Calculated properties

According to PBEsol, Ca2PdCuP2 (space group #187) has a volume of 18.8 Å³/atom.